Calculated properties

Formula & Space group & System & Functional & Remark & Result \\
\hline
TiMnFe4 & F-43m & neutral Mn vacancy, 24-atom cell & TM & doubtful & density of states within about 0.4 eV of the Fermi level 0.863 states/eV per atom; spin polarisation near the Fermi level 13.58 %; net spin moment of the cell 34.99 μB; largest spin moment on one atom 3.310 μB \\
LiAgSO₄(1 0 0) surface & I-4 & 10.1 Å film & WC & - & ionization energy 6.6 eV \\
KICl₂(0 0 1) surface & C2/c & 8.7 Å film & sX-LDA & - & electron affinity 3.9 eV \\
W₃MoGe₂Si₆ & Pm & neutral missing Si atom (next to 2 Ge, 3 Si and 5 W), 24-atom cell & DFT-r2SCAN & - & mean outward shift of the defect site's first shell of neighbours -0.017 Å; largest shift of a host atom 0.147 Å \\